{"compound": "bare Mo(110) surface", "system": "MoO2Cl2 adsorbed on a full inhibitor layer of methanethiol (bound by MeSH → CH3S* + ½ H2; 7.8 per nm²), 1.54 nm² cell, gas at 10 Pa", "method": "transition-state theory on r2SCAN+rVV10", "remark": "not checked against measurements; the adsorbed precursor is ionized, so this holds only at about one per cell; with estimated vibrations", "log10 of the equilibrium fractional coverage of the molecular (non-dissociated) precursor state at 400 °C, ignoring its reactions": -4.4}
{"compound": "non-crystalline SiO₂ with 4.1 surface OH groups per square nanometer", "system": "reaction [C4H6O2]H* + RuO4 → [C4H6O2]ORuO2(OH)* at a full inhibitor layer of butanoic acid (bound by nPrCOOH + OH* → C4H7O2* + H2O; 3.4 per nm²), 1.45 nm² cell, gas at 10 Pa", "method": "transition-state theory on r2SCAN+rVV10", "remark": "not checked against measurements; one patch of a glass that a learned potential made; the slab has a lower form; with estimated vibrations", "Arrhenius activation energy for reaction from the adsorbed state (250 °C) [eV]": 0.99, "log10 of the prefactor of the reaction from the adsorbed state in s⁻¹ at 250 °C": 12.3, "lg(k/s⁻¹) for the reaction starting from the adsorbed state, 250 °C": 2.9, "decadic logarithm of the reverse reaction rate constant, k in s⁻¹, at 250 °C": -4.8, "log10 of the reaction probability per surface collision at 250 °C": -8.2}
{"compound": "gas-phase dissociation Rh(Me-amd)(CO) → Rh(Me-amd) + CO", "system": "Me-amd: N,N'-dimethylacetamidinato", "method": "PBE0-D3(BJ)//ωB97X-D3(BJ)", "remark": "not checked against measurements; a ground state's spin is unsure", "dissociation energy at 0 K [eV]": 2.55}
{"compound": "polar o-phase of HfO₂ (Pca2₁)", "system": "(001) film at 0% biaxial strain, uniform polarization reversal with oxygen crossing the cation planes, through Pbcm", "method": "DFT (LDA)", "remark": "not checked against measurements", "polarization reversal barrier [meV per formula unit]": 168.7, "spontaneous polarisation along c, taken as half the switched charge [μC/cm2]": 67.4}
{"compound": "Σ7 (321)[-111] symmetric tilt grain boundary in rock-salt TaC", "method": "DFT-r2SCAN", "remark": "not checked against measurements", "work of separation per unit area [J/m²]": 3.94}
{"compound": "dissociative electron ionisation of an isolated SiHFBrI molecule into SiHFI⁺, atomic bromine and 2 outgoing electrons", "method": "B2GP-PLYP-D3(BJ)//ωB97X-D3(BJ)", "remark": "not checked against measurements", "thermodynamic threshold (T = 0 K) [eV]": 11.62}
{"compound": "COOH* → CO₂* + H* on the Si-terminated Mo₃Si(110) surface", "method": "harmonic transition-state theory on rev-vdW-DF2", "remark": "this method missed its lab check on barriers", "log10 of the rate constant of the forward reaction in s⁻¹ at 200 °C": 4.6, "log10 of the rate constant of the forward reaction in s⁻¹ at 300 °C": 6.0, "log10 of the rate constant of the forward reaction in s⁻¹ at 400 °C": 7.0, "common logarithm of the rate constant of the back reaction in s⁻¹ per site, at 300 °C and unit coverages": 6.1}
{"compound": "bare Ru(0001) surface", "system": "CF3COOH adsorbed, 1.01 nm² cell, gas at 10 Pa", "method": "transition-state theory on r2SCAN+rVV10", "log10 of the equilibrium fractional coverage of the molecular (non-dissociated) precursor state at 250 °C, ignoring its reactions": -0.9}
{"compound": "hydroxylated monoclinic ZrO2(-111), with 4.5 bridging OH per nm²", "system": "reaction O-[C6H11]* + Ru(EtCp)2 → O-Ru(EtCp)* + [C6H11]EtCp (Ru(EtCp)2 = bis(ethylcyclopentadienyl)ruthenium) at a full inhibitor layer of 3-hexyne (bound by hexyne + H* → C6H11*; 3.0 per nm²), less one molecule per cell,, 1.33 nm² cell, gas at 10 Pa", "method": "transition-state theory on HSE06-D3(BJ)//r2SCAN+rVV10", "remark": "not checked against measurements; from a constrained structure, not a true saddle; other bonds change too; the reference layer relaxed to a lower form; the separated products may be too high; with estimated vibrations", "log10 of the site-normalised net rate (s⁻¹) at 150 °C, parallel reactions not considered": -37.2, "log10 of the site-normalised net rate (s⁻¹) at 250 °C, parallel reactions not considered": -30.5, "log10 of the site-normalised net rate (s⁻¹) at 350 °C, parallel reactions not considered": -25.9}
{"compound": "β-trisilicon tetranitride", "system": "point defect Hᵢ, charge +1", "method": "DFT-PBEsol", "d(H–N) to the closest N atom [Å]": 1.11, "bond-stretching force constant k between H and its nearest N neighbor [eV/Å²]": 14.6, "interatomic distance r_H–N (2nd nearest N) [Å]": 1.58, "k_stretch(H–N) for the 2nd closest N atom to H [eV/Å²]": -2.7, "distance between H and its 3 nearest Si neighbours [Å]": 2.22, "k_stretch(H–Si) for the 3 nearest Si atoms [eV/Å²]": 3.2}
{"compound": "non-crystalline InGaZnO₄ with 6.9 surface OH groups per square nanometer", "system": "reaction [C4H9S]* + Ru(EtCp)2 → EtCp* + [C4H9S]Ru(EtCp) (Ru(EtCp)2 = bis(ethylcyclopentadienyl)ruthenium) at a full inhibitor layer of butanethiol (bound by BuSH + OH* → C4H9S* + H2O; 5.2 per nm²), 1.16 nm² cell", "method": "rev-vdW-DF2//r2SCAN+rVV10", "remark": "not checked against measurements; from a constrained structure, not a true saddle; one patch of a glass that a learned potential made; the slab has a lower form", "transition-state energy relative to the separated reactants [eV]": 2.72, "activation energy Ea referenced to the adsorbed state [eV]": 3.35}
{"compound": "elemental silicon (Si)", "system": "Zn(Si)-V(Si) pair, in its lowest form at each charge", "method": "DFT-r2SCAN", "relaxation volume for q = -1, EF at the VBM [Å³]": -24.2, "relaxation volume in charge state -1 with the Fermi level at the conduction band minimum [Å³]": -21.3, "biaxial strain coefficient of the defect formation energy ((001) plane, tensile positive), lowest value over all orientations, charge state -1, Fermi energy at the valence-band edge [meV/%]": 176, "(dE_f/dε_∥)_max over orientations, (001) biaxial strain, tension positive, q = -1, EF = E_VBM [meV/%]": 203, "minimum ∂E_form/∂ε over orientations, uniaxial tension along [110] with lateral relaxation, charge state -1, Fermi level at Ev [meV/%]": 18, "maximum strain derivative of the defect formation energy over orientations, uniaxial tension along [110], charge state -1, Fermi level at the VBM [meV/%]": 148}
{"compound": "gas-phase dissociative ionization e⁻ + SiH2(OiPr) → SiH(OiPr) + H⁺ + 2 e⁻", "method": "CCSD(T)//ωB97X-D3(BJ)", "remark": "not checked against measurements", "thermodynamic threshold (T = 0 K) [eV]": 15.87}
{"compound": "3C-SiC", "space_group": "F-43m", "system": "B on Si's site, 3C polytype, charge 0, spin 1/2, about C3v symmetry, nucleus: Si with 4 C at 1.86 to 1.90 Å, 1.86 Å from the atom with the most spin, mean of 3 alike", "method": "DD-PBE0 on HSE06 geometries", "remark": "the isotropic part lacks core polarization", "isotropic hyperfine constant a(²⁹Si) [MHz]": 24.1, "anisotropic part b of the silicon-29 hyperfine interaction (where A∥ = a + 2b) [MHz]": 0.54}
{"compound": "the second intermediate in the aqueous cleavage of the Si-N bond of Si(NH2)3-NHCH3 (a cluster model of SiCN) by water (helped by H3PO4)", "system": "3 further explicit waters, etchant at 1 mol/L, associative path; at this point: adduct", "method": "B3LYP-D4/C-PCM", "silicon–nitrogen separation along the bond to the leaving group [Å]": 1.990, "Si–O bond distance (new bond) [Å]": 1.656, "angle θ between the newly formed bond and the bond to the leaving group (LG) [°]": 93}
{"compound": "the gas-phase reaction SnCl3(NHtBu) → SnCl3 + NHtBu", "method": "a collision-limit estimate on CCSD(T)//PBE0-D3(BJ)", "remark": "not checked against measurements", "log₁₀ of the upper-bound high-pressure-limit rate coefficient in s⁻¹ at 200 °C": -12.1, "log₁₀ of the upper-bound high-pressure-limit rate coefficient in s⁻¹ at 300 °C": -6.5, "log₁₀ of the upper-bound high-pressure-limit rate coefficient in s⁻¹ at 400 °C": -2.5}
{"compound": "an SnS-type monolayer of SnS", "system": "at -2% biaxial strain, in a form with the polar displacement turned along the zigzag axis, on the polar form's lattice", "method": "r2SCAN+rVV10", "remark": "not checked against measurements", "total-energy difference E − E(polar) [meV per 4-atom cell]": 76.82}
{"compound": "8-formula-unit CaTiO₃ perovskite supercell with 1 La substituted for Ca and 1 N for O", "system": "lowest arrangement found, stress-free, space group P1, pseudocubic axes a ≤ b ≤ c", "method": "DFT-PBEsol", "remark": "not checked against measurements; functionals disagree on how polar it is; the cell is polar, so this may be a frozen ferroelectric's response; includes local shifts around the defects", "ionic dipole moment per unit volume from formal charges [μC/cm2]": 5.8}
{"compound": "gas-phase dissociative electron attachment e⁻ + GaMe2(nBu) → GaMe2⁻ + nBu", "method": "ωB97M-V//ωB97X-D3(BJ)", "remark": "not checked against measurements", "thermodynamic threshold (T = 0 K) [eV]": 2.09}
{"compound": "monoclinic gallium sesquioxide", "system": "point defect Au(Ga), octahedral Ga site, charge +2, no free-carrier scattering, 1e20 defects/cm³, averaged over directions", "method": "PBEsol (partly with r2SCAN force constants) + T-matrix and Boltzmann transport", "remark": "the same calculation in r2SCAN missed its lab check on dopants that give free carriers", "κ_lat at 300 K with the defects modeled as pure mass disorder [W/m-K]": 14.1}
{"compound": "SiH₂I₂ on fluorinated α-Al₂O₃(0001) with 15.3 bridging F/nm²", "system": "coverage 0.73 per nm², intact", "method": "ωB97M-V//r2SCAN+rVV10", "remark": "not checked against measurements", "adsorption energy, negative when adsorption is favourable [eV]": -0.39}
{"compound": "electron-attachment-induced cleavage of vapor-phase SOF₃ into neutral SOF₂ and the atomic fluorine anion", "method": "r2SCAN-D4//ωB97X-D3(BJ)", "remark": "not checked against measurements", "thermodynamic threshold (T = 0 K) [eV]": -1.96}
{"compound": "1T-ZrS₂ monolayer, free-standing, with adjacent upper-face and lower-face S vacancies at minimum separation and one Sb atom", "method": "RPBE on r2SCAN+rVV10 geometries", "remark": "the same calculation in r2SCAN+rVV10 missed its lab check; may not be converged; the empty opening is metastable", "binding energy at the most stable site, relative to the free atom (positive = bound) [eV]": 2.88, "saddle-point energy for passing through, measured from the free-atom limit [eV]": -1.27, "energy of the lowest-energy site referenced to the adatom on the pristine sheet [eV]": -2.65, "transition-state energy for passing through the sheet, relative to an adatom on the pristine sheet [eV]": -1.04}
{"compound": "SiO₂ on (001) silicon under 1.5% in-plane biaxial compression", "system": "Si atom (bonded to 1 H at 1.47 Å and 3 O at 1.61 to 1.63 Å; 3.6 Å into the amorphous SiO2 from the interface) in a stack", "method": "HSE06 ΔSCF", "remark": "atoms' shifts narrowly missed their lab check; one small model of the interface; the frozen core made Si's shifts 12% too large in test molecules; includes this model's interface dipole", "Si 2p XPS peak shift towards higher binding energy from the average position inside the elemental silicon [eV]": 3.58}